Calculated properties

1. gas-phase ion-pair formation e⁻ + Fe(CO)3(thf) → Fe(CO)2(thf)⁻ + CO⁺ + e⁻, thf: tetrahydrofuran: B2GP-PLYP-D3(BJ)//ωB97X-D3(BJ) (remark: not checked against measurements; spin-contaminated; a ground state's spin is unsure) thermochemical threshold at 0 K 15.93 eV
2. gas-phase dissociative ionization e⁻ + Zr(OMe)4(SMe2) → Zr(OMe)3(SMe2) + OCH3⁺ (rearranged) + 2 e⁻: PBE0-D3(BJ)//ωB97X-D3(BJ) (remark: not checked against measurements) thermochemical threshold at 0 K 11.97 eV
3. dissociative attachment of a free electron to NbFCl₄ (gas phase, products NbFCl₃⁻ and Cl): CCSD(T)//ωB97X-D3(BJ) (remark: not checked against measurements; a large triples correction) thermochemical threshold at 0 K 0.75 eV
4. gas-phase dissociative electron attachment e⁻ + Ru(CO)2(tBu-dad) → Ru(CO)(tBu-dad)⁻ + CO, tBu-dad: 1,4-di-tert-butyl-1,4-diazabutadiene: B2GP-PLYP-D3(BJ)//ωB97X-D3(BJ) (remark: not checked against measurements; a ground state's spin is unsure) thermochemical threshold at 0 K 1.00 eV
5. the gas-phase dissociative electron attachment e⁻ + YCl2(NHtBu) → YCl2 + NHtBu⁻: B2GP-PLYP-D3(BJ)//ωB97X-D3(BJ) (remark: not checked against measurements) thermochemical threshold at 0 K 3.38 eV
6. gas-phase dissociative electron attachment e⁻ + VH(vinyl)3 → VH(vinyl)2 + C2H3⁻: r2SCAN-D4//ωB97X-D3(BJ) (remark: not checked against measurements) thermochemical threshold at 0 K 1.78 eV
7. the gas-phase dissociative ionization e⁻ + SbH2(NHtBu) → SbH(NHtBu) + H⁺ + 2 e⁻: B2GP-PLYP-D3(BJ)//ωB97X-D3(BJ) (remark: not checked against measurements) thermochemical threshold at 0 K 16.14 eV
8. gas-phase dissociative electron attachment e⁻ + CrCpF → CrF⁻ + Cp: B2GP-PLYP-D3(BJ)//ωB97X-D3(BJ) (remark: not checked against measurements) thermochemical threshold at 0 K 2.42 eV
9. gas-phase dissociative electron attachment e⁻ + Cu(nacnac)(C2H4) → Cu(C2H4) + nacnac⁻, nacnac: N,N'-dimethyl-2,4-pentanediiminato: ωB97M-V//ωB97X-D3(BJ) (remark: not checked against measurements) thermochemical threshold at 0 K 2.87 eV
10. gas-phase dissociative ionization e⁻ + SbMe2(NEtMe) → SbMe(NEtMe)⁺ + CH3 + 2 e⁻: B2GP-PLYP-D3(BJ)//ωB97X-D3(BJ) (remark: not checked against measurements) thermochemical threshold at 0 K 8.58 eV
11. gas-phase ion-pair formation e⁻ + SeCl(NEt2) → Se(NEt2)⁺ + Cl⁻ + e⁻: PBE0-D3(BJ)//ωB97X-D3(BJ) (remark: not checked against measurements) thermochemical threshold at 0 K 6.57 eV
12. the gas-phase dissociative ionization e⁻ + RhCp(CO)(thf) → RhCp(CO)⁺ + THF + 2 e⁻, thf: tetrahydrofuran: B2GP-PLYP-D3(BJ)//ωB97X-D3(BJ) (remark: not checked against measurements) thermochemical threshold at 0 K 7.99 eV